Computed values

AuIn₂SnBi (P3m1) was studied in HSE, where its density of states within about 0.2 eV of the Fermi energy equals 0.415 states/eV per atom.
CoC (Fm-3m) was studied in PET-OMat-S (machine-learned potential), where its arithmetic mean of the Voigt and Reuss shear moduli equals 69.76 GPa, its VRH Young's modulus equals 195.3 GPa, its elastic stiffness constant C11 equals 538.6 GPa, its elastic stiffness constant C12 equals 218.6 GPa, its elastic stiffness constant C44 equals 36.95 GPa and its Poisson's ratio (Hill) equals 0.400.